Computed values

diffusion of the Si self-interstitial along the (112)[1-10] symmetric tilt grain boundary in C11b MoSi2 by RPBE (remark: not checked against measurements) -> segregation energy from the same defect in bulk MoSi2 (negative if bound) -3.77 eV
diffusion of the Si self-interstitial along the coincidence interface of tetragonal MoSi2(110) with β-Si3N4(0001), matched at 3:1 surface cells, rotated by 29.9°, Si3N4 strained by 3.1% and 2.8% by DFT (PBEsol) (remark: the same calculation in r2SCAN missed its lab check; an idealized interface) -> segregation energy from the same defect in bulk MoSi2 (negative if bound) -5.58 eV
diffusion of the interstitial C along the coincidence interface of tetragonal MoSi2(110) with Si-terminated 3C-SiC(111), matched at 4:9 surface cells, rotated by 0.1°, SiC strained by -2% and -2.3% by DFT (r2SCAN) (remark: this method missed its lab check; an idealized interface) -> segregation energy from the same defect in bulk MoSi2 (negative if bound) -4.67 eV